At the r2SCAN+SOC level, the (100) surface of Pt3In [I4/mmm] (8.1 Å film) shows a D(E) averaged from about 0.2 eV below to about 0.2 eV above E$_{F}$ of 0.786 states/eV per atom.
According to r2SCAN+D4+SOC, MgCdTe$_{2}$ [C2/m, no. 12] has a D(E) averaged from about 0.2 eV below to about 0.2 eV above E$_{F}$ of 0.256 states/eV per atom.
At the SOGGA level, Cr$_{5}$Ir [P4/mmm, no. 123] shows a D(E) averaged from about 0.2 eV below to about 0.2 eV above E$_{F}$ of 1.012 states/eV per atom, a spin polarisation of the electronic states near the Fermi level of 5.96 % and a highest spin magnetic moment among all atomic sites of 0.372 Bohr magnetons.
According to r2SCAN+SOC, MoPt$_{2}$Cu [P4/mmm, no. 123] has a D(E) averaged from about 0.2 eV below to about 0.2 eV above E$_{F}$ of 0.536 states/eV per atom and a Fermi velocity averaged over the Fermi surface of 5.137 10⁵ m/s.
At the v2-sregTM level, PdPtGe [P3m1, no. 156] shows a D(E) averaged from about 0.2 eV below to about 0.2 eV above E$_{F}$ of 0.291 states/eV per atom.
According to BEEF-vdW, the (110) facet of AgCu$_{5}$ [P4/mmm, no. 123] (thickness t = 7.5 Å) (remark: doubtful) has a D(E) averaged from about 0.2 eV below to about 0.2 eV above E$_{F}$ of 0.335 states/eV per atom.
At the SOGGA level, Hf$_{5}$TaFe$_{4}$ [P4/mmm, no. 123] shows a D(E) averaged from about 0.2 eV below to about 0.2 eV above E$_{F}$ of 0.584 states/eV per atom.
According to AM05, the (010) facet of Co$_{2}$PtNi$_{4}$ [Imm2, no. 44] (thickness t = 5.2 Å) has a D(E) averaged from about 0.2 eV below to about 0.2 eV above E$_{F}$ of 1.447 states/eV per atom, a spin polarisation of the electronic states near the Fermi level of -71.71 % and a highest spin magnetic moment among all atomic sites of 1.907 Bohr magnetons.
At the rVV10 level, a nanosheet of Nb$_{2}$TiSe$_{6}$ [C2/m, no. 12] (2 ML) shows a D(E) averaged from about 0.2 eV below to about 0.2 eV above E$_{F}$ of 0.637 states/eV per atom.
According to r2SCAN, LaO [I-43m] has a D(E) averaged from about 0.2 eV below to about 0.2 eV above E$_{F}$ of 0.687 states/eV per atom.
According to HSE06, a (001) film of ZrGa2Al3 (about 12 Å thick (on the ordered crystal's own axes), with Zn for the outermost Al) has a D(E) averaged from about 0.2 eV below to about 0.2 eV above E$_{F}$ of 0.287 states/eV per atom.
At the PBEsol level, the (311) facet of alpha-Po (thickness t = 11.9 Å) shows a D(E) averaged from about 0.2 eV below to about 0.2 eV above E$_{F}$ of 0.517 states/eV per atom.